DFT results

Li3PmBi2 (P-3m1) by r²SCAN → Bader volume averaged over Li sites 4.0 Å3, Bader volume averaged over Pm sites 22.5 Å3, Bader volume averaged over Bi sites 53.2 Å3
V6CrNi (Cmmm) by r²SCAN → Bader volume averaged over V sites 11.8 Å3, Bader volume averaged over Cr sites 13.8 Å3, Bader volume averaged over Ni sites 15.6 Å3
hexagonal Ru3CeSi2 (P6/mmm, hexagonal) by r²SCAN → Bader volume averaged over Ce sites 19.6 Å3, Bader volume averaged over Ru sites 18.4 Å3, Bader volume averaged over Si sites 11.4 Å3
Ce3CrN6 (Cmc21) by r²SCAN → Bader volume averaged over Ce sites 16.6 Å3, Bader volume averaged over Cr sites 8.0 Å3, Bader volume averaged over N sites 14.3 Å3
rhombohedral NiGeO3 (R-3, rhombohedral) by r2SCAN+U → Bader volume averaged over Ni sites 8.8 Å3, Bader volume averaged over Ge sites 6.2 Å3, Bader volume averaged over O sites 11.1 Å3
monoclinic VMgCsBr6 (C2, monoclinic) by r2SCAN+U+rVV10 → Bader volume averaged over Cs sites 39.4 Å3, Bader volume averaged over Mg sites 5.8 Å3, Bader volume averaged over V sites 10.3 Å3, Bader volume averaged over Br sites 38.0 Å3
tetragonal Pt4Mg2SrGe4 (I-42m, tetragonal) by r²SCAN → Bader volume averaged over Sr sites 18.5 Å3, Bader volume averaged over Mg sites 7.0 Å3, Bader volume averaged over Pt sites 26.9 Å3, Bader volume averaged over Ge sites 18.8 Å3
Ti8CO4 (P-4m2) by r²SCAN → Bader volume averaged over Ti sites 12.1 Å3, Bader volume averaged over C sites 13.2 Å3, Bader volume averaged over O sites 10.0 Å3